Computed values

| Formula | Symmetry | Case | Method | Remark | Result |
|---|---|---|---|---|---|
| shorted MIM capacitor with a wurtzite Al0.67Sc0.33N(0001) dielectric and Mo(110) electrodes | - | 8 cation planes thick, ordered alloy with zigzag chains of the rarer cation, bcc Mo strained to fit the film, abrupt single-domain model, with Hf in place of all the outermost cations at its top interface, polarized toward the top interface, planes counted from the interface that the polarization points away from | r2SCAN+rVV10 | not checked against measurements | out-of-plane polar cation-anion offset in cation plane 7 0.50 Å; out-of-plane polar cation-anion offset in cation plane 8 0.90 Å |
| cubic ZrN | Fm-3m, No. 225 | under [110] uniaxial tensile stress | DFT (r2SCAN) | past the first instability in r2SCAN | lowest phonon frequency (over a small supercell's wavevectors without the translations, negative if imaginary, at 22.5% tensile strain) -1.50 THz; lowest phonon frequency (over a small supercell's wavevectors without the translations, negative if imaginary, at 25% tensile strain) -2.54 THz |
| hexagonal Pd2Si | P-62m, No. 189 | Sc_Si, most stable of the symmetry-inequivalent sites | PBEsol on r2SCAN geometries | not checked against measurements | solution energy (against bulk Sc and bulk Si) 0.07 eV |
| wurtzite-type AlN with lithium substituted on 4.17% and silicon on 8.33% of the cation sites | - | σ = 0, Al42Si4Li2N48 SQS (one configuration), homogeneous P reversal, wurtzite → h-BN-like → inverted wurtzite | HSE06 on r2SCAN+rVV10 geometries | - | calculated band gap (at the transition state) 4.48 eV |
| substitutional Sn on the Ir site in amorphous Ir45Ta55 | - | arithmetic mean over sites | RPBE on r2SCAN geometries | not checked against measurements; a learned potential made the glass; only 2 sites gave a value | substitution energy (against bulk Sn and bulk Ir) 1.45 eV |
| TiF4* + SiCl3* → TiF3* + SiCl3F* on Si/Ti-terminated C54-phase TiSi2(131), indexed in the a < b < c setting | - | - | optB88-vdW//rev-vdW-DF2 | the same calculation in rev-vdW-DF2 missed its lab check; further bonds break past the saddle | activation barrier from the separately adsorbed reactants 1.35 eV |
| gaseous Co(Me-amd)I | - | Me-amd: N,N'-dimethylacetamidinate | ωB97M-V//ωB97X-D3(BJ) | - | ground-state spin multiplicity 4 |
| amorphous indium zinc oxide with an atomic In:Zn ratio of 5:1 | - | O atom (bonded to 4 In; 3.94 Å from the defect) at interstitial H (charge +1; as a hydroxyl; nearest metals Zn at 2.3 Å, In at 2.4 Å, In at 2.4 Å, In at 2.6 Å and In at 3.7 Å) | DFT (r2SCAN) | such values missed their lab check; a learned potential made the glass | quadrupole coupling C_Q of ¹⁷O 2.00 MHz; field-gradient asymmetry η 0.42 |
| CH2NCH on the Si-terminated IrSi(011) surface (axes b < a < c) with a precoverage of 7.6 Si per nm² | - | slab area 1.57 × 10⁻¹⁴ cm² per cell | RPBE//rev-vdW-DF2 | the same calculation in rev-vdW-DF2 missed its lab check on clean surfaces | formation energy (against CH4(g), NH3(g) and H2(g)) 2.59 eV; change in adsorption energy from the clean surface (positive if weaker) -0.86 eV |
| gaseous Fe(dmbd)(CO)3 | - | name: tricarbonyl(2,3-dimethylbutadiene)iron | B2GP-PLYP-D3(BJ)//ωB97X-D3(BJ) | not checked against measurements; the double hybrid and the other functionals disagree | vertical ionization energy 8.64 eV; adiabatic ionization energy 8.16 eV |
| 4H-SiC | P63mc | S on C's site, 4H polytype, charge +1, spin 1/2, on the hexagonal site of C, about Cs symmetry, nucleus: Si with 4 C at 1.88 to 1.90 Å, 2.72 Å from the atom with the most spin | hybrid DFT (HSE06) | the isotropic part lacks core polarization | principal ²⁹Si hyperfine value (smallest in size) 0.15 MHz; principal ²⁹Si hyperfine value (middle in size) 6.52 MHz; principal ²⁹Si hyperfine value (largest in size) 6.56 MHz |
| InGaZnO4 | P2/m | Zn on Ga's site next to a vacancy of Ga, with its cations ordered, net spin 2 μB at charge 0 and 1 μB at charge -1 | DFT (r2SCAN) | such values missed their lab check | relaxation energy (charge 0, from the geometry of charge -1) 0.72 eV; Huang Rhys factor (charge 0, from the geometry of charge -1) 23; effective phonon energy (charge 0, along the 0/-1 configuration coordinate) 23 meV; relaxation energy (charge -1, from the geometry of charge 0) 1.36 eV; Huang Rhys factor (charge -1, from the geometry of charge 0) 38; effective phonon energy (charge -1, along the 0/-1 configuration coordinate) 33 meV |
| B1 MgO | - | H_O, charge state +1 | PBEsol (partly with r2SCAN force constants) + T-matrix | not checked against measurements; the defect's scattering is probably a little low; a charged defect's resonance can depend on the cell's size | lowest resonant phonon-scattering frequency (sharp or broad, from the scattering phase shifts) 11 THz |
| transition state of the gas-phase protolysis MoCp2Cl2 + N2H4 → Mo(NH2NH)Cp2Cl + HCl | - | step 1 of the 2-step path with 2S+1 = 1 | ωB97X-D3(BJ) | - | H-Cl distance (bond that the reaction forms) 2.40 Å; H-Cl Mayer bond order (bond that the reaction forms) 0.05 |
| α-cristobalite SiO2(101) with 4.9 single silanols per nm² | - | reaction O-GeMe3* + H → O-GeMe2* + CH4 (ligand's removal by a hydrogen atom; following O-H* + GeMe4 → O-GeMe3* + CH4; the grafted Ge is bonded to one O of the surface), 1.63 nm² cell | transition-state theory on r2SCAN+rVV10 | not checked against measurements | log10 of the rate of crossing the barrier in s⁻¹ (from the gas at 1 Torr, per free site, 100 °C) -2.6; log10 of the rate of crossing the barrier in s⁻¹ (from the gas at 1 Torr, per free site, 200 °C) -1.0; log10 of the rate of crossing the barrier in s⁻¹ (from the gas at 1 Torr, per free site, 300 °C) 0.0; log10 of the rate of crossing the barrier in s⁻¹ (from the gas at 1 Torr, per free site, 400 °C) 0.8 |
| transition state for S penetration into the Cu(100) surface | - | 1.7 S·nm⁻², surface ⇄ 2.15–4.3 Å subsurface, most stable sites | rev-vdW-DF2 | the saddle leads to a state with a displaced host atom | height of S above the clean surface's top atoms -3.41 Å; distance from S to the nearest Cu 2.12 Å; Bader charge of S -0.65 e |
| the reaction Al(C2H5)3* → Al(C2H5)2* + C2H5* on Al/Ir-terminated IrAl(110) precovered with 2.9 CH2CHCH2 per nm² | - | 1.02 nm² cell | harmonic transition-state theory on RPBE//rev-vdW-DF2 | the barrier may be too high, as the path starts above the reactants' lowest state; the layer rearranges into a higher form than its reference, and a lower one may exist; no saddle was found on the path; may be too fast, as any rise to the separated fragments isn't counted | log10 of the reaction probability per collision from the gas (300 °C, if the layer doesn't block it) -30.3 |
| Ge4SeS3 | P-1 | O on Se's site, an ordered alloy | r2SCAN+rVV10 | - | Bader charge of the O atom (defect charge 0) -1.27 e; Bader charge of the O atom (defect charge -2) -1.29 e |
| amorphous phase of In-Ga-Zn-O with 2:1:3 cation stoichiometry | - | Zn atom (bonded to 4 O; 3.45 Å from the defect) at an O vacancy holding one H (charge -1; as H on metal; the missing O was bonded to 3 In; nearest metals In at 2.1 Å, In at 2.6 Å, In at 2.6 Å, Ga at 2.6 Å and Ga at 3.1 Å) | DFT (r2SCAN) | not checked against measurements; a learned potential made the glass; the structure isn't a minimum in HSE06; it may ionize in a larger cell; metals trap two of the electrons, and in HSE06 such forms are almost never as stable as charge +1; without the cell's charged background, about 0.2 eV higher per unit of positive charge; with the core hole its sign may differ | initial-state Zn 1s binding-energy shift (relative to its element's mean in the defect-free film) -0.31 eV; initial-state Zn 1s binding-energy shift (relative to the same atom without the defect) -0.04 eV |
| Co(Me-amd)2 adsorbed on Co/Si-terminated CoSi2(110) | - | Me-amd: N,N'-dimethylacetamidinate | RPBE//rev-vdW-DF2 | the same calculation in rev-vdW-DF2 missed its lab check | adsorption energy (negative if bound) -0.51 eV; formation energy (against Co(s), CH4(g), NH3(g) and H2(g)) 11.74 eV |
| cubic AuAl2 | Fm-3m, No. 225 | free-standing [100] nanowire (d = 0.83 nm), modeled as a periodic Al12Au6 cell of 18 atoms | RPBE on rescaled r2SCAN geometries | - | density of states at the Fermi level 0.511 states/(eV atom) |
| pristine (111) facet of Au | - | ordered monolayer of the phosphonic acid C7H9O3P (R-PO(OH)2 → RPO3H* + ½ H2, R = benzyl) | rev-vdW-DF2 | this kind of calculation missed its lab check; without the herringbone reconstruction | packing density with the lowest energy per molecule (out of 3.43, 3.92 and 4.58) 3.43 molecules/nm² |
| single Ge atom adsorbed on Si(111) with a monolayer of Cl (one atop each top-layer Si atom) | - | - | DFT (PBEsol) | not checked against measurements; the adatom is metastable, as it's lower once it enters or rearranges the surface | adsorption energy from the free atom (negative if bound) -1.586 eV |
| reaction Cu(Me-amd)* → Cu* + Me-amd* on Al-terminated θ-CuAl2(001) precovered with 21.9 Cu per nm² | - | 1.46 nm² cell, Me-amd: N,N'-dimethylacetamidinate | r2SCAN+rVV10//rev-vdW-DF2 | the same calculation in rev-vdW-DF2 missed its lab check on clean surfaces' barriers; the layer has a lower arrangement that the search missed; the barrier may be too high, as the path starts above the reactants' lowest state; the surface itself rearranges; counts from the reactant's rearranged layer; the top may be too high, as its layer is in a higher form than the reactant's; the layer is metastable | energy of the transition state relative to the gas-phase reactant -4.68 eV |